Calculations on intermetallic VNb in Cmmm with PET-OMAD-S (machine-learned potential) yield a formation energy of 0.08 eV/atom.

With HSE06, we obtain for intermetallic Fe<sub>7</sub>Co in Im-3m a formation energy of -0.09 eV/atom.

Calculations on intermetallic AuIn in P6<sub>3</sub>/mmc with r²SCAN yield a formation energy of -0.28 eV/atom. In the lab, AuIn (phase not stated) shows a formation enthalpy of -10.8 kcal/mol (298.15 K).

With r²SCAN+rVV10, we obtain for Zr2SnPtS8 in P3m1 a formation energy of -1.21 eV/atom.

Calculations on intermetallic PtAg<sub>2</sub>Cu<sub>3</sub> in P-6m2 with HSE06 yield a formation energy of 0.00 eV/atom.

Calculations on AlZr<sub>4</sub>SiN<sub>2</sub> in P-6m2 with PBEsol yield a formation energy of -1.25 eV/atom.

With PET-MAD-S 1.6 (machine-learned potential), we obtain for Pb<sub>8</sub>S<sub>3</sub>Se<sub>4</sub>Te in R3m a formation energy of -0.66 eV/atom.

With r²SCAN-L, we obtain for intermetallic InNbCu<sub>4</sub> in F-43m (remark: doubtful: a missing or small moment may come from starting with too little spin, or none) a formation energy of 0.12 eV/atom.

With HSE06+D3(BJ), we obtain for SnHf<sub>2</sub>SSe<sub>5</sub> in Cm a formation energy of -1.16 eV/atom.

Calculations on intermetallic Ag<sub>3</sub>Co in I4/mmm with r²SCAN+rVV10 (remark: not the ground state) yield a formation energy of 0.27 eV/atom.

With r²SCAN-L, we obtain for In2SiS in R-3m a formation energy of -0.09 eV/atom.

Calculations on Ca3VO4 in P2/c with HSE06 yield a formation energy of -2.85 eV/atom.

Calculations on In<sub>4</sub>Al<sub>2</sub>AsBi<sub>5</sub> in P3m1 with PBEsol yield a formation energy of 0.06 eV/atom.

Calculations on Ti4TaV3C4 in R3m with r²SCAN+SOC yield a formation energy of -0.63 eV/atom.

Calculations on Cd<sub>2</sub>HgBe<sub>2</sub>S<sub>5</sub> (cadmium mercury beryllium sulfide) in R3m with PBEsol yield a formation energy of -0.60 eV/atom.

With HSE06, we obtain for YNiAuZn in R3m a formation energy of -0.50 eV/atom.

Calculations on Ag2MnPbS4 in I-42m with r²SCAN yield a formation energy of -0.43 eV/atom.

With HSE06, we obtain for Ir4As4Se3S in R3 a formation energy of -0.73 eV/atom.

With PBEsol, we obtain for CuInOS in R-3m a formation energy of -0.80 eV/atom.

With HSE06, we obtain for BaCd<sub>2</sub>AgSi (barium cadmium silver silicide) in I4mm a formation energy of -0.27 eV/atom.

With HSE06, we obtain for intermetallic IrRhPt<sub>10</sub> in I4/mmm a formation energy of 0.01 eV/atom.

Calculations on Sc5TiW2Zn4 in I4mm with r²SCAN yield a formation energy of -0.12 eV/atom.

With r²SCAN, we obtain for AlTi in Cmme a formation energy of -0.19 eV/atom. Experimentally, AlTi (P4/mmm) has a formation enthalpy of -75 kJ/mol.

Calculations on Ca5MgSSe5 in Cm with r²SCAN yield a formation energy of -2.18 eV/atom.

Calculations on intermetallic WRuAg<sub>2</sub> in Cmcm with BLYP (remark: doubtful: it includes the strain energy of another functional's geometry) yield a formation energy of 0.56 eV/atom.

With PBEsol, we obtain for BiCdSbTe in R3m a formation energy of -0.04 eV/atom.

With LDA, we obtain for ordered Sc<sub>0.8</sub>Al<sub>0.2</sub>N in I4/m (remark: doubtful: it includes the strain energy of another functional's geometry) a formation energy of -2.18 eV/atom.

With MS-PBEl, we obtain for IrGe<sub>2</sub> (iridium germanide) in I4/mcm a formation energy of -0.21 eV/atom.

Calculations on CuSiAsSe in R3m with PBEsol yield a formation energy of -0.16 eV/atom.

Calculations on CdAl2S4 in P-42m with PBEsol yield a formation energy of -0.95 eV/atom.

With MACE-MPA-0 (machine-learned potential), we obtain for Hg<sub>4</sub>SSe<sub>2</sub>Te in Pmm2 a formation energy of -0.18 eV/atom.

Calculations on Hg<sub>4</sub>CdSe<sub>4</sub>Te in I-4m2 with LDA yield a formation energy of -0.25 eV/atom.